orthorhombic Cu₅Ga₄Mg₂ (Fmmm) was studied in DFT (r2SCAN), where its reflectivity at 450 nm equals 63 %, its reflectivity at 550 nm equals 70 %, its reflectivity at 633 nm equals 73 % and its reflectivity at 650 nm equals 73 %. Within r2SCAN+rVV10 shifted to the HSE06 gap, LiAgPdBr6 (P-31c) is found to have a computed absorption onset energy minus bandgap of 0.14 eV, an energy at which direct absorption first reaches 10 per micrometre of 1.43 eV, a direct-transition absorption coefficient α(589 nm) of 41 per μm and a limiting efficiency of a 0.5-micrometre-thick solar cell based on the direct absorption spectrum of 29.0 %. ruarsite (RuAsS) (P21/c) was studied in DFT (r2SCAN), where its average net Bader charge per Ru atom equals 0.37 e, its average net Bader charge per As atom equals 0.15 e and its average net Bader charge per S atom equals -0.52 e. Within DFT (r2SCAN), La2AgAl5 (Cmcm) is found to have a density of states at the Fermi level of 0.55 per eV per atom. Ca2YMg2 (Cmmm) was studied in DFT (r2SCAN), where its real part of the dielectric constant at a wavelength of 633 nm equals -7.5 and its imaginary part of the dielectric function at 633 nm equals 9.2. Within r2SCAN+U, monoclinic Fe₄MoO₁₅Sr₅ (C2/m) is found to have a magnetization M of 0.32 μB per atom. triclinic CmBr₄ (P1̄) was studied in hybrid DFT (HSE06), where its computed direct gap Eg^dir equals 3.18 eV and its computed Eg^SOC equals 3.07 eV. Within DFT (r2SCAN), Y2SnN (P63/mmc) is found to have a number of 2p electrons per nitrogen atom in filled states of 4.1 and an occupied N 2p band center relative to the Fermi level of -3.80 eV. tetragonal CrSi₂W (P4mm) was studied in DFT (r2SCAN), where its color coordinate L* equals 79, its redness (a*) equals -2, its CIELAB yellow-blue coordinate b* equals 6 and its C* value in CIELAB color space equals 6. Within r2SCAN+rVV10, Sr6PS2Br3 (C2/m) is found to have a V/N of 29.1 Å³/atom. Within DFT (r2SCAN), trigonal Hf₂InNi₄Zn (P3̄m1) is found to have a reflectance dip wavelength of 520 nm and a reflectance R(λ_dip) of 40 %. Within r2SCAN+rVV10, orthorhombic AgBi₂S₅Y (Cmc2₁) is found to have a convex hull distance ΔE_hull of 62 meV atom⁻¹, a cohesive energy of 4.00 eV atom⁻¹, a calculated density of 5.86 g cm⁻³ and a formation energy with SOC of -0.825 eV atom⁻¹.